Simulation summary

β-Si3N4 (P63/m), interstitial O, neutral, 1e20 defects/cm³, averaged over directions
functional: HSE06 (partly with r²SCAN force constants) + T-matrix and Boltzmann transport
remark: the same calculation in r2SCAN missed its lab check; this method makes the pure crystal's conductivity far too high
increase in thermal resistivity at room temperature: 2.6 m K/kW